Simulation summary

* α-GaN, manganese–magnesium complex (MnGa–MgGa): DFT-HSE06 magnetic moment (q = +1) 2 μ_B, magnetic moment (q = 0) 3 μ_B, magnetic moment (q = -1) 4 μ_B, magnetic moment (q = -2) 5 μ_B
* ordered Mg0.5Cd0.5Te (space group No. 156), tellurium vacancy defect (VTe), 1a site (0, 0, 0.63), most favorable growth conditions for the defect: r2SCAN+rVV10 with HSE06 band edges (remark: further charges may be stable) formation energy (EF = Eg/2) 1.79 eV
* Sn0.619S0.381O2 (space group P42/mnm), random alloy: DFT-r2SCAN (remark: The cell didn't keep the structure that is given, since its atoms moved up to 1.0 Å from their sites, so its values are those of a distorted form; Its mixing energy is beyond any such alloy's, so the calculation probably failed) cell volume per atom 12.8 Å^3/atom
* NbSe2Cl2 (space group No. 2): r2SCAN+rVV10 exfoliation energy 15.2 meV Å⁻², energy per atom required to isolate a layer from the bulk 55 meV per atom, single-layer ionization energy (IE) 5.53 eV, monolayer electron affinity 4.15 eV, layer thickness z_max − z_min from atomic coordinates 4.36 angstrom
* Ca3Ag2Zn (space group No. 123), (100) face, terminated by 3 Ca over Ag2Zn and, on the other side, terminated by Ag2Zn over 3 Ca: DFT-r2SCAN average surface energy 0.85 J/m2, mean surface stress (fxx + fyy)/2 (tension positive) 0.1 N/m
* La3InO6 (space group No. 36), nitrogen on the oxygen site (NO), at (0, 0.47, 0.73), Wyckoff 4a: r2SCAN with HSE06 band edges (remark: further charges may be stable) PL band width W(300 K) for electron capture by the 0 state 0.58 eV
* Ni4PdCu3 (space group No. 13): DFT-r2SCAN total magnetic moment per atom 0.34 Bohr magnetons per atom
* B35 CoSn, dilute Al dopant: DFT-r2SCAN (remark: it replaces Sn; with a chemical potential of 0.0 eV for the replaced atom) ΔH_sol (elemental solute reference) -0.69 eV
* ZrHg3 (space group Pm-3m), (100) surface, ending in ZrHg over 2 Hg: DFT-r2SCAN WF 3.98 eV
* ordered CdTe0.25Se0.25S0.5 (space group No. 121), selenium vacancy defect (VSe): r2SCAN+rVV10 with HSE06 band edges (remark: further charges may be stable) charge-state transition level (0/2+) referenced to the VBM 0.83 eV, charge-state transition level (0/2+) under the CBM 0.76 eV
* TlPaI6 (space group C2/m): r2SCAN+rVV10 computed energy band gap 1.51 eV
* YScO3 (space group No. 194): DFT-r2SCAN E_hull 37 meV per atom, cohesive energy per atom 7.17 eV atom⁻¹, ρ_calc 4.47 g/cc; vs experiment: YScO3 (perovskite, Pnma): density 4.931 g/cm³ (from unit-cell volume)
* BaAu2P4 (space group No. 70), hydrogen interstitial defect (H_i): DFT-HSE06 charge-state transition level (0/+) referenced to the VBM 0.67 eV, charge-state transition level (0/+) under the CBM 0.01 eV
* beta-SiC, platinum interstitial defect (Pt_i): r2SCAN with HSE06 band edges (remark: further charges may be stable) number of unpaired electrons in the +2 charge state 0.00, number of unpaired electrons in the +1 charge state 1, number of unpaired electrons in the 0 charge state 0.00
* VWMo2 (space group Fm-3m), (111) surface, ending in half a plane of V over Mo: DFT-r2SCAN WF 3.95 eV
* 3R-MoSeS (space group No. 160), nitrogen on the sulfur site (NS): r2SCAN+rVV10 with HSE06 band edges charge-state transition level (-/0) referenced to the VBM 0.08 eV, charge-state transition level (-/0) under the CBM 1.29 eV